First-principles data

cubic LiTiPtIn (#216) was studied in PBEsol, where its bulk modulus K equals 136 GPa. Within PBEsol, VPd2Au (P4/mmm) is found to have a bulk modulus K of 199 GPa. orthorhombic Y6Zn3AlGa2 (#71) was studied in SevenNet-l3i5 (machine-learned potential), where its bulk modulus K equals 64 GPa. Cu2CdSnS2Se2 (C2) was studied in PET-OMat-S (machine-learned potential), where its bulk modulus K equals 57 GPa.